formula  symmetry  system  theory  electron effective mass [m_0]
Ca2TiS4  Pbam  carriers: electrons  HSE06 with spin-orbit coupling where it matters, over all directions  0.96
LiBeSb  R3m  -  HSE06 with spin-orbit coupling where it matters  0.41
AlTeBr  Pbca  -  r²SCAN  0.84
Sr2MgTeO6  C2/m  -  r²SCAN, without spin-orbit coupling, over all directions  0.46